Computed values

PBEsol gives OsAl2B2 (P4/mbm) a DOS within ~0.2 eV of EF of 0.249 states/eV per atom, a G_Hill of 130.5 GPa, a Young's modulus (Voigt–Reuss–Hill average) of 330.6 GPa, a single-crystal elastic constant C11 of 551.0 GPa, a single-crystal elastic constant C12 of 120.2 GPa and a single-crystal elastic constant C13 of 99.52 GPa.